r2SCAN run on In4Mg2Ca3 in C2/m finished: In 5s orbital occupancy per atom = 1.4, EF-referenced center of mass of the occupied In 5s partial DOS = -5.73 eV, In 5p orbital occupancy per atom = 3.0, EF-referenced center of mass of the occupied In 5p partial DOS = -2.11 eV
r2SCAN shifted to the HSE06 gap run on gallium metaphosphate in P21/c finished: direct-transition absorption onset at α = 1 × 10⁴ cm⁻¹ = 8.17 eV, calculated absorption edge offset above Eg = 0.75 eV, direct-transition absorption onset at α = 10 × 10⁴ cm⁻¹ = 8.82 eV, α at 589 nm (direct transitions only) = 0.00 per μm, limiting efficiency of a 0.5-micrometre-thick solar cell based on the direct absorption spectrum = 0.0 %
r2SCAN run on GaIn4Ca5 in P4/mmm finished: D(EF) = 0.43 per eV per atom
r2SCAN+rVV10 run on K3As2Br6Cl3 in P-3m1 finished: K 3p orbital occupancy per atom = 6.0, occupied K 3p band center relative to the valence band maximum = -12.99 eV, As 4s orbital occupancy per atom = 1.9, occupied As 4s band center relative to the valence band maximum = -9.66 eV, As 4p orbital occupancy per atom = 2.4, Br 4p orbital occupancy per atom = 5.4
r2SCAN+rVV10 run on AlY3Te6 in Cmc21 finished: linear pressure coefficient of Eg = -54.1 meV/GPa, calculated band gap volume deformation potential = 2.46 eV, calculated direct band gap deformation potential ∂Eg,dir/∂ln V = 2.46 eV, bulk modulus B = 45.5 GPa
r2SCAN run on BiPt2Y5 in I4/mcm finished: interband imaginary permittivity ε″ at 3 eV = 11, interband imaginary permittivity ε″ at 5 eV = 8.5
r2SCAN run on AgCeNSe in P4/nmm finished: average net Bader charge per Ag atom = 0.26 e, average net Bader charge per Ce atom = 2.02 e, average net Bader charge per N atom = -1.41 e, average net Bader charge per Se atom = -0.87 e
r2SCAN run on MgZr2 in I4/mmm finished: absolute value of the nuclear quadrupole coupling constant of zirconium = 8.64 MHz, highest Zr NQR frequency = 2.59 MHz
r2SCAN run on MnHf3B7 in Cmcm finished: average net Bader charge per Hf atom = 1.68 e, average net Bader charge per Mn atom = 0.63 e, average net Bader charge per B atom = -0.81 e
r2SCAN run on BiAuOS in C2/m finished: modulus of rigidity (G) = 28.6 GPa, Young's modulus = 72.4 GPa, transverse contraction ratio = 0.27, density ρ = 10.1 g/cc, bulk modulus B = 43.1 GPa, universal anisotropy index A^U = 2.2
r2SCAN run on alpha-cerium trialuminide finished: average atomic basin volume of cerium from Bader analysis = 22.8 Å3, average atomic basin volume of aluminum from Bader analysis = 20.7 Å3
HSE06 run on ZnNa2H4 in Pnma finished: calculated minimum vertical gap between the valence and conduction bands = 4.70 eV, bandgap calculated with spin–orbit coupling (SOC) = 4.65 eV